According to HISS + transition-state theory with r2SCAN prefactors, interstitial Cl in amorphous InGaZnO4 (cooled at 3 K/ps) (mean over sites) (remark: a learned potential made the glass; not checked against measurements; a lower hop is often missed; one hop doesn't show how mobile it is) has a log₁₀(k/s⁻¹) for the lowest-barrier Cl hop to another site, q = -1, 100 °C of -2.8, a log₁₀(k/s⁻¹) for the lowest-barrier Cl hop to another site, q = -1, 250 °C of 1.7 and a log₁₀(k/s⁻¹) for the lowest-barrier Cl hop to another site, q = -1, 400 °C of 4.1. At the r2SCAN ΔSCF on r2SCAN+rVV10 geometries level, an N atom (in C8H24N4Ta; bonded to 2 C and Ta, and to In of the surface) of the adsorbed product of the step O-H* + Ta(NMe2)5 → O-Ta(NMe2)4* + HNMe2 on surface-hydroxylated bixbyite-structured In$_2$O$_3$(111) bearing 3.4 bridge-bonded OH per nm² (coverage 0.56 per nm²) (remark: not checked against measurements; the product may have lower forms) shows a ΔBE(N 1s) referenced to N with 2 C neighbors and one Ta neighbor in gaseous Ta(NMe2)5, 5-atom average of -0.61 eV, an initial-state effect on the N 1s CLBE shift, referenced to N bonded to 2 C and Ta in Ta(NMe2)5 vapor, mean over 5 such atoms of 0.46 eV and a screening contribution to the N 1s binding-energy shift relative to N bonded to 2 C and Ta in pentakis(dimethylamido)tantalum vapour, averaged over 5 such atoms of -1.07 eV. According to DFT (r2SCAN), a complex of a Mg-for-Ga substitution and a Li-for-Ga substitution in wurtzite gallium(III) nitride (net spin 1 μB at charge -2 and 0 μB at charge -3) (remark: the pair isn't bound at some charges) has a generalized coordinate change ΔQ, charge states -2/-3 of 1.54 amu^½ Å and a max. atomic displacement, -2/-3 of 0.17 Å. According to ωB97M-V/C-PCM//B3LYP-D4, the aqueous reaction of H$_2$SO$_5$ with Ge(GeH$_3$)$_3$-GeH$_3$ (a model cluster for germanium) that oxidizes the Ge–Ge bond (3 further explicit waters, etchant at 1 mol/L, its parts already together, one-step oxidation) (remark: this method missed its lab check; probably too high, as this functional overestimates saddles with a long O-O bond) has a transition-state Gibbs free energy relative to separated reactants, formation of 2 Ge-O bonds with Ge-Ge and O-O cleavage and 2 H transfers at 25 °C of 157.8 kJ/mol. At the DFT (r2SCAN) level, a vacancy on the Zr sublattice in zirconium orthosilicate (I4$_1$/amd) (net spin 0 μB at charge 0 and 1 μB at charge -1, in a metastable form at charge -1) (remark: the spin is unsure; a lower electronic state was found; one charge is never the lowest (negative U); such values missed their lab check) shows a Franck–Condon energy E$_{FC}$ in final charge state 0, from the ground-state geometry of initial charge state -1 of 1.47 eV, a HR factor, q = 0, starting at the q = -1 geometry of 24, an energy of the effective phonon mode at charge 0, 1D configuration coordinate for the 0/-1 transition of 56 meV, a Franck–Condon energy E$_{FC}$ in final charge state -1, from the ground-state geometry of initial charge state 0 of 3.39 eV, a HR factor, q = -1, starting at the q = 0 geometry of 90 and an energy of the effective phonon mode at charge -1, 1D configuration coordinate for the 0/-1 transition of 36 meV. At the r2SCAN+rVV10 level, monoclinic (P21/c) HfO2 with Ca on 3.12% of the cation sites and Ta on 6.25% of the cation sites (stress-free, one quasi-random Hf29Ta2CaO64 cell) shows a monoclinic angle of 99.2 ° and a cell volume normalised by the number of cation sites of 34.22 Å^3. According to ωB97M-V/C-PCM//B3LYP-D4, the aqueous cleavage of the Si-Si bond of SiF3-Si(OH)3 (a cluster model of silicon) by OH⁻ (3 further explicit waters, etchant at 1 mol/L, associative path) (remark: this method missed its lab check) has a Gibbs free energy of activation ΔG‡ at 25 °C for the greatest climb from the reactants or any previously reached minimum of 86.2 kJ/mol and a decadic logarithm of the Eyring–Polanyi rate per bond in s⁻¹ at 25 °C with etchant at 1 mol dm⁻³ of -2.3. At the r2SCAN+rVV10 level, wurtzite AlN alloyed with Be and Ti at 25% and 25% of the cation sites, respectively (stress-free, one quasi-random Al24Be12Ti12N48 cell) shows a mean Be bond length of 1.778 Å and a mean Ti bond length of 1.922 Å. At the DFT (r2SCAN) level, silver at the coincidence-lattice interface of molybdenum (110) with the nitrogen-terminated (111) face of TiN (one solute atom per 0.98 nm², matched at 14:13 surface cells, rotated by 0.8°, TiN strained by 0.2% and -2.7%) (remark: this method missed its lab check; an idealized interface, with no sites tried inside the TiN; the fracture surfaces are metastable) shows a Rice-Wang change in work of separation per solute atom, solute on the Mo fracture surface (negative if embrittling) of -1.84 eV and a W$_{sep}$(segregated) − W$_{sep}$(clean), solute on the Mo free surface of -0.30 J/m^2. At the optB88-vdW on rev-vdW-DF2 geometries level, an ordered monolayer of the phosphonic acid C11H25O4P (R-PO(OH)2 → RPO3H* + H*, R = 11-hydroxyundecyl, H* on a surface anion) on bare wurtzite ZnO(10-10) (remark: not checked against measurements; a small difference, which magnifies errors; at one density or more, a proton has passed between the heads, so the equation gives their average form) shows a ΔE per added molecule (2.98 → 3.98 molecules/nm², ΔE < 0 favorable) of -3.8 eV. According to HSE06 on r2SCAN+rVV10 geometries, P42/nmc tetragonal Hf$_{0.75}$Zr$_{0.25}$O$_2$, Mg on 6.25% of cation sites, compensating O vacancies on 3.12% of O sites (stress-free, one quasi-random Hf23Zr7Mg2O62 cell) (remark: the same calculation in r2SCAN+rVV10 missed its lab check; the tetragonal cell is distorted, and is tetragonal only on average) has a ΔE relative to the polar Pca2_1 phase of 7.1 meV per formula unit. According to RPBE on rescaled r2SCAN geometries, (111) cleavage through a layer of substitutional Ru on Cu sites in copper (Fm-3m) (9.04 Ru per nm² or 1 per 2 primitive cells of the plane, neutral cell, cut between atomic planes 2.06 Å apart) (remark: not checked against measurements) has a relaxed W$_{sep}$ (total for the two surfaces) of 2.63 J/m^2. At the harmonic transition-state theory on optB88-vdW//rev-vdW-DF2 level, NH$_3$(ad) → NH$_2$(ad) + H(ad) on Al/Co-terminated CoAl(110) precovered with AlCl at 6.6 × 10¹⁴ cm⁻² (0.91 nm² cell) (remark: the same calculation in rev-vdW-DF2 missed its lab check on clean surfaces' barriers) shows a decadic logarithm of the forward rate coefficient in s⁻¹ at 200 °C of 2.3, a decadic logarithm of the forward rate coefficient in s⁻¹ at 300 °C of 4.0, a decadic logarithm of the forward rate coefficient in s⁻¹ at 400 °C of 5.2 and a log10 of the reverse reaction rate per site in s⁻¹ at unit coverages and 300 °C of 1.6. According to hybrid DFT (HSE06), a complex of an Y-for-Zr substitution and a Hf-for-Zr substitution in monoclinic zirconium dioxide (P2$_1$/c) (charge +1, spin 1, about C1 symmetry, nucleus: Zr with 7 O at 2.09 to 2.18 Å, 2.18 Å from the atom with the most spin) (remark: the isotropic part is numerically unsure by about 3 MHz; the isotropic part lacks core polarization) has a ⁹¹Zr Fermi contact term A$_{iso}$ of 12.2 MHz. At the hybrid DFT (HSE06) level, a vacancy on the F sublattice in calcium fluoride (Fm-3m) (net spin 0 μB at charge +1 and 1 μB at charge 0) (remark: such values missed their lab check) shows a Franck–Condon energy E$_{FC}$ in final charge state +1, from the ground-state geometry of initial charge state 0 of 1.97 eV, a HR factor, q = +1, starting at the q = 0 geometry of 57, an energy of the effective phonon mode at charge +1, 1D configuration coordinate for the +1/0 transition of 30 meV, an energy of the effective phonon mode at charge 0, 1D configuration coordinate for the +1/0 transition of 32 meV and a PL band width W(0 K) for hole capture by the 0 state of 0.64 eV. At the RPBE//rev-vdW-DF2 level, the dissociation of adsorbed SiCl$_4$ into adsorbed SiCl$_3$ and adsorbed Cl on the Si-terminated (011) surface of PtSi (b < a < c setting) precovered with 10.1 Pt per nm² (1.58 nm² cell) (remark: the reactant is unbound in this method, so this means little) shows a reaction barrier measured from the adsorbed reactant of 0.29 eV. According to LAK on r2SCAN geometries, a Ga atom (neighbours O at 1.89, 1.90, 1.92, 1.93 and 1.94 Å; nearest metal Ga at 3.03 Å; 2.58 Å from the defect) at interstitial H (charge +1; as a hydroxyl; nearest metals Ga at 2.3 Å, Ga at 2.6 Å, In at 2.7 Å, Ga at 2.8 Å and In at 3.0 Å) in amorphous mixed oxide of indium, gallium and zinc in the atomic proportions 1:2:1 (remark: such values missed their lab check; a learned potential made the glass) has a nuclear quadrupole coupling constant C_Q of ⁷¹Ga of 16.8 MHz and an electric field gradient asymmetry parameter of 0.06. According to DFT (r2SCAN), a Ga atom (with a share of the trapped electrons; neighbours O at 1.83, 1.89 and 1.90 Å; nearest metal Zn at 2.58 Å; 1.59 Å from the defect) at an O vacancy (charge 0; the missing O was bonded to 1 Ga and 2 Zn; nearest metals Zn at 1.3 Å, Ga at 1.6 Å, Zn at 1.7 Å, Zn at 3.4 Å and Ga at 3.5 Å) in amorphous Ga-Zn mixed oxide with a molar Ga-to-Zn ratio of 1:2 (remark: such values missed their lab check; a learned potential made the glass) has a nuclear quadrupole coupling constant C_Q of ⁷¹Ga of 10.6 MHz and an electric field gradient asymmetry parameter of 0.56. According to harmonic transition-state theory on optB88-vdW//rev-vdW-DF2, the reaction Al(C2H5)3Br* → Al(C2H5)2Br* + C2H5* on Al-terminated D023-ZrAl3(110) (remark: the same calculation in rev-vdW-DF2 missed its lab check on barriers) has a decadic logarithm of the forward rate coefficient in s⁻¹ at 200 °C of 9.2, a decadic logarithm of the forward rate coefficient in s⁻¹ at 300 °C of 9.8, a decadic logarithm of the forward rate coefficient in s⁻¹ at 400 °C of 10.2 and a log10 of the reverse reaction rate per site in s⁻¹ at unit coverages and 300 °C of 4.8. At the RPBE on r2SCAN geometries level, La solute in dititanium nitride (P4$_2$/mnm) (rich limits set by the pure elements or spontaneous vacancies, ignoring other compounds) (remark: the same calculation in r2SCAN missed its lab check; this route is in doubt) shows an activation energy for Ti-vacancy-mediated diffusion at equilibrium under Ti-rich conditions, referenced to the most stable site of 5.08 eV and an activation energy for Ti-vacancy-mediated diffusion at equilibrium under N-rich conditions, referenced to the most stable site of 3.30 eV. According to r2SCAN with semicore states, a Ga atom (bonded to 4 O at 1.82 to 1.89 Å) (the lower in coupling of 2 such) in amorphous In-Ga-Zn oxide (In:Ga:Zn = 1:3:2) (defect-free, quenched sample 8) (remark: such values missed their lab check; a learned potential made the glass; the sign means little, as η is near 1) has a nuclear quadrupole coupling constant C_Q of ⁷¹Ga of -23.4 MHz. According to r2SCAN+rVV10, initially bare tetragonal SrTiO3(001), SrO-ended, after replacing 2.5 O per nm² by S (1.21 nm² cell) has an initial mean Bader charge of surface Sr later bonded to 1 added S of 1.61 e, a final-state mean Bader charge of surface strontium bonded to 1 added S of 1.60 e, a mean d(Sr–O) of intact back bonds, pre-modification, surface Sr receiving 1 added S of 2.667 Å and a post-modification average Sr–O back-bond distance (unbroken bonds) at surface Sr sites with 1 added S of 2.687 Å. According to DFT (r2SCAN), an O atom (bonded to 2 In and 1 Zn; 3.88 Å from the defect) at interstitial H (charge -1; as a hydroxyl; nearest metals Zn at 2.2 Å, In at 2.4 Å, In at 2.6 Å, Zn at 2.7 Å and Zn at 2.8 Å) in amorphous mixed oxide of indium, gallium and zinc in the atomic proportions 2:1:3 (remark: such values missed their lab check; a learned potential made the glass; it may ionize in a larger cell; metals trap two of the electrons, and in HSE06 such forms are almost never as stable as charge +1) has a ¹⁷O QCC (C_Q) of 4.60 MHz and an electric field gradient asymmetry parameter of 0.54. At the DFT-PBEsol level, polar orthorhombic (Pca21) Hf0.5Zr0.5O2 with Ge on 3.12% of the cation sites and Ti on 3.12% of the cation sites (stress-free, one quasi-random Hf15Zr15GeTiO64 cell, uniform polarization reversal with oxygen crossing the cation planes, through Pbcm) (remark: not checked against measurements) shows an energy barrier to polarisation reversal, ΔE$_b$ of 146.4 meV per formula unit, an energy difference between the reversed and initial states at fixed dopant positions of -0.5 meV per formula unit and a half of the polarisation reversal 2P_s along the c-axis of 71.9 μC cm⁻².